DFT results

## monoclinic HfO2 (P21/c), interstitial Fe, net spin 2 μB at charge 0 and 1 μB at charge -1
DD-r2SCAN results
remark: a lower electronic state was found; the host also self-traps holes; such values missed their lab check
PL FWHM (0 K, hole capture, initial charge -1): 0.42 eV

## 4H-SiC, nearest-neighbor Ga_{Si}–H_{i} pair, on the quasi-cubic site of Si, net spin 1 μB at charge -1 and 0 μB at charge -2
r²SCAN results
remark: one charge is never the lowest (negative U); the pair isn't bound at some charges; such values missed their lab check
emission FWHM at 0 K for electron capture in charge state -1: 0.52 eV
PL FWHM (0 K, hole capture, initial charge -2): 0.43 eV

## w-AlN, nearest-neighbor Hf_{Al}–V_{N} pair, net spin 1 μB at charge -1 and 0 μB at charge -2
DD-r2SCAN results
remark: such values missed their lab check
PL FWHM (0 K, hole capture, initial charge -2): 0.51 eV

## corundum (Al2O3), As_{O}, net spin 0 μB at charge +3 and 1 μB at charge +2, in a metastable form at charge +2
r²SCAN results
remark: it has rearranged away from the named sites; one charge is never the lowest (negative U); such values missed their lab check
emission FWHM at 0 K for electron capture in charge state +3: 0.66 eV
PL FWHM (0 K, hole capture, initial charge +2): 0.67 eV